formula, functional, remark, result
film of Ge (100) [Fd-3m] on SrHfO₃ (010) [Pnma], r2SCAN+rVV10, -, ideal work of separation 1.16 J m-2; shortest interatomic distance across the interface 1.97 Å; interface dipole potential step ΔV 3.59 eV
Pm-3m LaSn3(100) on R-3 BaSnF6(01-12), r2SCAN+rVV10, this method failed a lab check: work of separation, ideal work of separation 1.47 J m-2
film of YPt₃ (111) [Pm-3m] on LiI (100) [Fm-3m], r2SCAN+rVV10, this method failed a lab check: work of separation, ideal work of separation 0.811 J m-2
film of Ti (0001) [P6₃/mmc] on 4H SiC (10-10), r2SCAN+rVV10, this method failed a lab check: work of separation, ideal work of separation 4.69 J m-2
film of Ru (10-11) [P6₃/mmc] on BAs (110) [F-43m], r2SCAN+rVV10, this method failed a lab check: work of separation, ideal work of separation 3.71 J m-2
film of CdBr₂ (0001) [P6₃mc] [4H polytype] on ThO₂ (111) [Fm-3m], r2SCAN+rVV10, -, ideal work of separation 0.367 J m-2; shortest interatomic distance across the interface 3.48 Å; interface dipole potential step ΔV -0.423 eV
film of KBr (100) [Fm-3m] on MgBr₂ (0001) [P-3m1], r2SCAN+rVV10, -, ideal work of separation 0.170 J m-2; shortest interatomic distance across the interface 3.72 Å; interface dipole potential step ΔV 0.0664 eV
R-3 ScCl3(0001) on R-3 NaBiO3(0001), r2SCAN+rVV10, -, ideal work of separation 0.203 J m-2; shortest interatomic distance across the interface 2.78 Å; interface dipole potential step ΔV 0.376 eV
Fm-3m PbF2(111) on R-3m Bi2Te2Se(0001), r2SCAN+rVV10, -, ideal work of separation 0.340 J m-2; shortest interatomic distance across the interface 3.61 Å; interface dipole potential step ΔV -0.0122 eV
film of Ti₂O₃ (11-20) [R-3c] on CaO (100) [Fm-3m], r2SCAN+rVV10, this method failed a lab check: work of separation, ideal work of separation 0.864 J m-2
P212121 BaSiO3(001) on R-3m KHoS2(10-14), r2SCAN+rVV10, -, ideal work of separation 0.611 J m-2; shortest interatomic distance across the interface 2.18 Å; interface dipole potential step ΔV -0.981 eV
film of GeO₂ (100) [P4₂/mnm] on Te₂SO₇ (010) [Pmn2₁], r2SCAN+rVV10, -, ideal work of separation 0.286 J m-2; shortest interatomic distance across the interface 2.12 Å; interface dipole potential step ΔV 1.39 eV
film of Si₃N₄ (10-10) [P6₃/m] on MnPS₃ (001) [C2/m], r2SCAN+rVV10, -, ideal work of separation 0.476 J m-2; shortest interatomic distance across the interface 2.46 Å; interface dipole potential step ΔV 1.19 eV
Ni (001) on polar orthorhombic hafnia-type HfO₂ (100), r2SCAN+rVV10, this method failed a lab check: a work of adhesion's change between two substrates, ideal work of separation 1.78 J m-2; work of adhesion (capped at twice the metal surface energy) 1.78 J m-2; contact angle (CA) 113 deg
film of CaSnO₃ (001) [Pnma] on AlInP₂ (100) [P-4m2] [zincblende (110)], r2SCAN+rVV10, -, ideal work of separation 2.10 J m-2; shortest interatomic distance across the interface 1.84 Å; interface dipole potential step ΔV -1.11 eV
C2/m Ga2O3(100) on Fm-3m MgO(100), r2SCAN+rVV10, -, ideal work of separation 2.06 J m-2; shortest interatomic distance across the interface 2.05 Å; interface dipole potential step ΔV 1.34 eV